* V_O near the interface of SiO2 on Si0.75Ge0.25(001), Si0.75Ge0.25 lattice-matched in plane to Si, 2.0 Å into the amorphous SiO2 from interface 1, total charge 0, reaction: Si-Si + NH3 → Si-NH2 + H-Si: HISS (remark: one path at one site in one model; an end point may not be fully relaxed; more than one step, with one saddle converged; not checked against measurements) E_TS relative to neutral site + NH3(g) 0.96 eV